PBEsol predicts that a neutral vacancy on the selenium sublattice (V(Se)) (next to 2 Hf and 1 Ta) in a sheet of HfZrTa2Se8 (36-site supercell) (remark: doubtful) has a vacuum work function of 4.9 eV.
TM predicts that a nanosheet of NiCuS4 in C2/c, no. 15 (2-layer) has a vacuum work function of 5.1 eV.